Computed values

r2SCAN+D3(BJ) predicts that TiSn₂TaSe₃S₅ (Pm) has a mean distance from S to its 3 nearest neighbours of 2.525 Å and a mean distance from Se to its 3 nearest neighbours of 2.651 Å.
HSE06+D3 gives ScSb3Se4S2 (Pm) a mean distance from S to its 3 nearest neighbours of 2.678 Å.
rVV10 predicts that ordered BiInTe₁.₅S₁.₅ (Pm) has a mean distance from S to its 3 nearest neighbours of 2.783 Å and a mean distance from Te to its 3 nearest neighbours of 3.027 Å.
HSE06 predicts that Al8C2S3O5 (P1) has a mean distance from S to its 3 nearest neighbours of 2.260 Å.
HSE06 predicts that MgGaAlSe₂TeS (P1) has a mean distance from S to its 3 nearest neighbours of 2.347 Å.
r2SCAN predicts that MgGa₂SeSTe₂ (P1) has a mean distance from S to its 3 nearest neighbours of 2.366 Å.
r2SCAN+D3(BJ) predicts that Bi₄Se₃SCl₄ (Pm) has a mean distance from S to its 3 nearest neighbours of 2.691 Å and a mean distance from Se to its 3 nearest neighbours of 2.798 Å.
HSE06+D3 gives W₂MoSeS₃Te₂ (Cm) a mean distance from S to its 3 nearest neighbours of 2.399 Å and a mean distance from Se to its 3 nearest neighbours of 2.515 Å.
r2SCAN+D3(BJ) predicts that Hf4Se5S3 (Pm) has a mean distance from S to its 3 nearest neighbours of 2.547 Å and a mean distance from Se to its 3 nearest neighbours of 2.664 Å.
r2SCAN gives ordered Al₂Te₀.₅S₁.₅Se (Cm) a mean distance from S to its 3 nearest neighbours of 2.304 Å and a mean distance from Te to its 3 nearest neighbours of 2.638 Å.
r2SCAN+D3(BJ) gives Hf₂TiSnTe₅S₃ (Pm) a mean distance from S to its 3 nearest neighbours of 2.522 Å and a mean distance from Te to its 3 nearest neighbours of 2.877 Å.
HSE06+D3 predicts that ordered Bi₂Te₂.₂₅S₀.₇₅ (Pm) has a mean distance from S to its 3 nearest neighbours of 2.723 Å and a mean distance from Te to its 3 nearest neighbours of 3.104 Å.
r2SCAN+D3(BJ) gives Ni2CuS6 (C2/m) a mean distance from S to its 3 nearest neighbours of 2.241 Å.
r2SCAN+D3(BJ) predicts that Hf2Nb2Se3STe4 (P1) has a mean distance from S to its 3 nearest neighbours of 2.486 Å.
r2SCAN+D3(BJ) gives Zr₂TaS₅Te (Cm) a mean distance from S to its 3 nearest neighbours of 2.527 Å.
HSE06+D3 gives PtSeS (P2/m) a mean distance from S to its 3 nearest neighbours of 2.375 Å and a mean distance from Se to its 3 nearest neighbours of 2.490 Å.
HSE06 predicts that ordered FeSbSe₀.₂₅S₀.₇₅ (P1) has a mean distance from S to its 3 nearest neighbours of 2.231 Å.
HSE06 gives MgGaAlSeS₂Te (P1) a mean distance from S to its 3 nearest neighbours of 2.352 Å.
r2SCAN+D3(BJ) predicts that Mo4Se6TeS (P1) has a mean distance from S to its 3 nearest neighbours of 2.508 Å.
r2SCAN gives Pb₃Hg₃SeS₅ (Cm) a mean distance from S to its 3 nearest neighbours of 2.671 Å.
r2SCAN+rVV10 gives W4Mo4SeSTe14 (P1) a mean distance from S to its 3 nearest neighbours of 2.431 Å.
r2SCAN+rVV10 predicts that MnPtS₄ (P2/m) has a mean distance from S to its 3 nearest neighbours of 2.371 Å.
r2SCAN+D3(BJ) predicts that TaPt₂S₅Te (Cm) has a mean distance from S to its 3 nearest neighbours of 2.451 Å.
rev-vdW-DF2 gives HfPt₂Se₄TeS (P1) a mean distance from S to its 3 nearest neighbours of 2.470 Å.
PBEsol predicts that ZnIn₂Se₂S₂ (Cmm2) has a mean distance from S to its 3 nearest neighbours of 2.436 Å.
r2SCAN+rVV10 gives ordered SnSe₀.₇₅S₀.₂₅Te (Cm) a mean distance from S to its 3 nearest neighbours of 2.615 Å and a mean distance from Se to its 3 nearest neighbours of 2.729 Å.
r2SCAN+rVV10 predicts that ordered PtTeSe₁.₅S₂.₅ (P1) has a mean distance from S to its 3 nearest neighbours of 2.549 Å.
HSE06 gives Cs3La3Te5S (Cm) a mean distance from S to its 3 nearest neighbours of 2.898 Å and a mean distance from Te to its 3 nearest neighbours of 3.259 Å.
PBEsol predicts that Sb₄In₂SeS₇Cl₂ (P1) has a mean distance from S to its 3 nearest neighbours of 2.618 Å.
r2SCAN+D3(BJ) gives W₃Se₅S (Cm) a mean distance from S to its 3 nearest neighbours of 2.404 Å and a mean distance from Se to its 3 nearest neighbours of 2.531 Å.
rVV10 predicts that FeNb₂TeS₅ (Cm) has a mean distance from S to its 3 nearest neighbours of 2.486 Å and a mean distance from Te to its 3 nearest neighbours of 2.776 Å.
r2SCAN+rVV10 predicts that ordered SnSe₀.₂₅S₀.₇₅Te (Cm) has a mean distance from S to its 3 nearest neighbours of 2.609 Å and a mean distance from Se to its 3 nearest neighbours of 2.723 Å.